Simulation summary

Calculations on TlGaTe2 in I4/mcm with r2SCANh yield a net magnetization of 0.00 μB/atom.
Calculations on rhombohedral calcium zinc oxide (Ca4ZnO5) in R-3m with r2SCAN+rVV10 yield a crystallographic density D_x of 3.99 g/cc, an energy relative to competing phases of 48 meV atom⁻¹ and a crystal binding energy relative to isolated atoms of 5.39 eV/atom.
With r2SCAN with the RPA's correction, we obtain for a neutral Ge vacancy in Ti2GeN in P63/mmc a Ge vacancy formation energy with RPA correction of 1.64 eV.
Calculations on a (311) slab of rock-salt gallium telluride with r2SCAN yield a work function of 4.98 eV.